r2SCAN run on Ag4LiZn3 (space group Im-3m) finished: formation energy = -0.1 eV per atom
PET-MAD-S 1.6 (machine-learned potential) run on monoclinic YSc2GaAlN5 (space group Cm) finished: formation energy = -1.5 eV per atom
MACE-MPA-0 (machine-learned potential) run on tetragonal Ba3PbTi4O12 (space group I4mm) finished: formation energy = -3.0 eV per atom
PBEsol run on tetragonal Li4CaN2 (space group I41/amd) finished: formation energy = -0.6 eV per atom
r2SCAN+D3(BJ)-ATM run on trigonal Hg2ZnS2Se (space group P3m1) (remark: doubtful: it includes the strain energy of another functional's geometry) finished: formation energy = -0.4 eV per atom
PBE+D3 run on rhombohedral Al5PAs4 (space group R3m) (remark: doubtful: it includes the strain energy of another functional's geometry) finished: formation energy = -0.5 eV per atom
LDA run on orthorhombic GeCSi4 (space group C2221) finished: formation energy = 0.1 eV per atom
r2SCAN run on rhombohedral La4Si3O12 (space group R-3m) finished: formation energy = -3.4 eV per atom
r2SCAN run on TaNb7C2N2 (space group Pm) finished: formation energy = -0.8 eV per atom
PET-OMAD-S (machine-learned potential) run on monoclinic TaSnS4 (space group P2/m) (remark: doubtful: it includes the strain energy of another functional's geometry) finished: formation energy = -0.7 eV per atom
PBEsol run on orthorhombic Sn2PbS2Se (space group Cmcm) finished: formation energy = -0.5 eV per atom
MACE-MPA-0 (machine-learned potential) run on orthorhombic Cs2Te3 (space group Cmc21) (remark: doubtful: it relaxed to a cell whose proportions differ from the given one's by over 8%) finished: formation energy = -0.8 eV per atom
PBE run on tetragonal Fe3Co2Pt (space group P4/mmm) finished: formation energy = -0.1 eV per atom
PBE+D3 run on monoclinic K6Si2O7 (space group P21/c) (remark: doubtful: it includes the strain energy of another functional's geometry) finished: formation energy = -2.3 eV per atom
PET-MAD-S 1.6 (machine-learned potential) run on hexagonal Mg3Sc (space group P63/mmc) finished: formation energy = 0.0 eV per atom
RPBE run on tetragonal Ti2CoAl3 (space group P4mm) (remark: doubtful: it includes the strain energy of another functional's geometry) finished: formation energy = -0.3 eV per atom